First-principles data

Li$_{2}$CuBiS$_{4}$ (#7) | DFT (r2SCAN) (remark: doubtful: the gap is so narrow that the bands may be inverted) | directionally averaged hole effective mass (harmonic mean) 0.447 m_e
SrMgAg$_{5}$ (#119), +0.5% (001) biaxial strain | r2SCAN-L | electronic DOS in a window of about ±0.2 eV centered on the Fermi energy 0.381 states/eV per atom